Calculated properties

Hg3Ga3Te2SeI3 (space group P31m) was studied in PET-MAD-S 1.6+D3(BJ) (machine-learned potential), where its volume equals 32 Å³ per atom.